First-principles data

compound & space group & system & method & result & measured \\
\hline
Mg$_3$AuAl$_4$(HPO$_4$)$_4$(PO$_4$)$_4$·8H$_2$O & P1, no. 1 & - & r2SCAN meta-GGA & mass density 2.75 g/cc; energy above the convex hull of competing phases 31 meV per atom; cohesive energy 4.78 eV atom⁻¹ & - \\
BaTe2O6 & Cmcm & - & r2SCAN meta-GGA & modulus of rigidity (G) 38 GPa; Young's modulus 100 GPa & - \\
GaCrTe$_3$ & R$\bar{3}$, no. 148 & - & r²SCAN+rVV10 & volume per atom 28.5 A^3/atom & - \\
KAu$_2$Sn & Pnma, no. 62 & (101) slab & r2SCAN meta-GGA & surface energy γ 0.34 J/m2 & - \\
wurtzite CdS & - & - & r2SCAN meta-GGA & mass density 4.73 g/cc; energy above the convex hull of competing phases -417 meV per atom; cohesive energy 2.81 eV atom⁻¹ & density = 4.8261 g/cm³ (greenockite, X-ray), cohesive energy = 538 kJ/mol (heats of formation) \\
Li2CdGe & Fm-3m & - & r²SCAN+rVV10 & elongation of the equilibrium crystal habit 1; flatness of the minimum-surface-energy crystal shape 1; average surface energy of the equilibrium crystal shape 0.717 J/m2; 5 nm particle formation energy -0.159 eV atom⁻¹; sphericity of the Wulff shape 0.94 & - \\
Lu$_{24}$Cu$_{23}$AlO$_{72}$ & P$\bar{1}$, no. 2 & - & r²SCAN+U & computed band gap 0.56 eV & - \\
Pd$_3$Se$_4$ & Fd$\bar{3}$m, no. 227 & (111) slab & RPBE & ΔE_O (RPBE) 1.95 eV & - \\
SnTa2O6 & C2/c & - & HSE06 hybrid DFT & n-type Fermi surface complexity factor N$_v$*K* from HSE06 6.2; HSE06 conduction-band effective mass in the light-mass direction 1.57 m₀; maximum eigenvalue of the electron effective mass tensor at the HSE06 level 4.77 m₀; min[E$_{CB2}$(k) − E$_{CB1}$(k)] for k near the CBM (HSE06) 0.15 eV; assured electron Fermi-surface complexity factor N$_v$*K* at the HSE06 level 5.9; assured conduction-band density of states effective mass at the HSE06 level 6.75 m₀ & - \\
Sr$_2$Ti$_3$O$_8$ & C2/m, no. 12 & - & HSE06 hybrid DFT & computed band gap 4.49 eV & - \\
HfZrRu2H6 & Amm2 & - & r2SCAN meta-GGA & magnetic moment per atom 0.00 Bohr magnetons per atom & - \\
Cs$_2$O$_2$ & Immm, no. 71 & - & r²SCAN+rVV10 & ΔH$_f$ -1.23 eV atom⁻¹ & formation enthalpy = -497.87 kJ/mol (298.15 K) \\
Mg$_2$GaAsN$_4$ & Pmn2$_1$, no. 31 & - & G0W0 from r²SCAN (with r²SCAN's spin-orbit coupling added) & smallest direct bandgap in single-shot GW (G₀W₀) with spin–orbit effects 4.01 eV; computed ΔE$_g$ (direct minus fundamental, SOC-corrected G0W0) 0.02 eV & - \\
CuPt$_3$(SO$_4$)$_4$ & P$\bar{1}$, no. 2 & - & r2SCAN meta-GGA & ΔH$_f$ -1.02 eV atom⁻¹ & - \\
CuIn$_3$Se$_5$ & P1, no. 1 & (01$\bar{1}$) slab & r²SCAN+rVV10 & surface energy γ 0.58 J/m2 & - \\
K4HfSe4 & P42/nmc & neutral Se vacancy, Se-rich & r²SCAN+rVV10 & defect formation energy 4.66 eV & - \\